Calculated properties

We ran r2SCAN+rVV10 on orthorhombic Pbca (antipolar) Hf0.5Zr0.5O2 doped with La at a 6.25% cation-site fraction and O-deficient through 1.56% compensating and 1.56% uncompensated O-site vacancies (stress-free, one quasi-random Hf15Zr15La2O62 cell) and found that its volume per cation site is 33.80 Å^3.
We ran HISS on C_O + H near the a-Al2O3/bixbyite-In2O3(001) interface (0.4 Å into the amorphous Al2O3 from interface 1) (remark: one site in one model; the defect moves or rebonds away from this site; the passivant doesn't stay bonded at the defect; a nearby site is lower; a lower state of another sort isn't counted; includes a wider rearrangement of the stack; an unsure charge correction; its depth differs with its charge; not checked against measurements) and found that its energy gained by binding a free H atom with the Fermi level at the top of the valence band of bixbyite In2O3 is 6.06 eV and its BE w.r.t. free H atom (positive = bound, midgap E_F in bixbyite In2O3) is 4.29 eV.
When Zn2SnO4 (P4122) with 12.5% Ta substitution for Zn (3.1×10²¹ cm⁻³) (periodic array of neutral dopants, site beside 6 O, at the undoped r2SCAN lattice, site symmetry 1, no spin-orbit coupling) is calculated with HSE06 on r2SCAN geometries (remark: not checked against measurements), the calculated mean E − E_VBM of the third-lowest majority-spin impurity band in the gap is 3.65 eV, the calculated bottom of the third-lowest majority-spin impurity band in the gap (above the valence band edge) is 3.53 eV, the calculated top of the third-lowest majority-spin impurity band in the gap (above the valence band edge) is 3.73 eV, the f_occ of the third-lowest majority-spin impurity band in the gap is 100 %, the share on Ta of the third-lowest majority-spin impurity band in the gap is 72 % and the share on Ta's neighbors of the third-lowest majority-spin impurity band in the gap is 15 %.
When the reaction O-H* + O-TiBr3* → (O)2TiBr2* + HBr (later ligand exchange; following O-H* + TiBr4 → O-TiBr3* + HBr; the grafted Ti is bonded to one O and one OH of the surface) on amorphous SiO2 with an areal OH density of 4.1 groups/nm² (1.45 nm² cell) is calculated with transition-state theory on HSE06-D3(BJ)//r2SCAN+rVV10 (remark: r2SCAN+rVV10 missed its lab check on barriers; one patch of a glass that a learned potential made), the decadic logarithm of the kinetic constant for passing over the barrier, k in s⁻¹, at 100 °C is 4.3, the decadic logarithm of the kinetic constant for passing over the barrier, k in s⁻¹, at 200 °C is 5.9, the decadic logarithm of the kinetic constant for passing over the barrier, k in s⁻¹, at 300 °C is 7.0 and the decadic logarithm of the kinetic constant for passing over the barrier, k in s⁻¹, at 400 °C is 7.7.
We ran r2SCAN+rVV10 on S_1 on monolayer MoTe2 (remark: not checked against measurements) and found that its adsorption energy relative to the free atom (negative = bound) is -2.105 eV.
We ran HSE06 on r2SCAN geometries on an In atom (bonded to 4 O; 3.35 Å from the defect) at interstitial H (charge -1; as a hydroxyl; nearest metals In at 2.4 Å, Ga at 2.6 Å, In at 2.6 Å, In at 2.7 Å and In at 2.8 Å) in amorphous In-Ga-O with In:Ga = 3:1 (remark: such values missed their lab check, which had only other elements; a learned potential made the glass; it may ionize in a larger cell; metals trap two of the electrons, and in HSE06 such forms are almost never as stable as charge +1) and found that its ¹¹⁵In quadrupolar coupling constant C_Q is 219 MHz.
We ran r2SCAN on r2SCAN+rVV10 geometries on a C atom (in a molecule with no bond to the surface; bonded to 3 H and S) of intact adsorbed MeSO3H on amorphous HfO2 surface with OH at an areal density of 6.7 nm⁻² (coverage 0.84 per nm²) (remark: one small patch, and a learned potential made the glass; at best metastable, as a reacted form is lower) and found that its net Bader charge of the carbon atom in the ground state is -0.22 e, its Bader charge of C with the core hole (hole charge included) is -1.19 e and its screening electrons gained by the adsorbate with the core hole (Bader count, which overstates charge transfer) is 0.10.
We ran HSE06 on a Re dopant on an Al site (ReAl) in wurtzite AlN (net spin 4 μB at charge 0 and 5 μB at charge -1, in a metastable form at charge 0) (remark: such barriers missed their lab check, and real ones can be far lower) and found that its ΔE_b for electron capture, q = 0 (classical, from potential energy curves along the configuration coordinate) is 0.14 eV and its electron capture barrier from Marcus theory (initial charge state 0) is 0.15 eV.